Q: What does r2SCAN give for substitutional P on Al sites at the Σ5 (310)[001] STGB in L1₂ Al3Sc (1.89 solute atoms per nm²)?
A: The shortest P-Al distance is 2.38 Å, the shortest P-Sc distance is 2.67 Å and the expansion normal to the boundary, relative to the clean one is 0.06 Å.